Task: estimate the r²SCAN+rVV10 result for monoclinic thallium gallium disulfide.
Answer: mean electron mass 0.41 m_e